First-principles data

RbGaSbH [P3m1, trigonal]
functional: GGA-PBEsol
remark: doubtful
average high-frequency dielectric constant: 10.54
static refractive index n(0) averaged over directions: 3.247

NaMoTl$_{2}$F$_{6}$ [Fm$\bar{3}$m, cubic], +1% (111) biaxial strain
functional: HSE
largest local magnetic moment (spin contribution): 1.991 μB
energy difference ΔE with respect to the unstrained lattice: 0.650 meV per atom
mean in-plane stress σ$_{∥}$ (positive = tensile): 0.607 GPa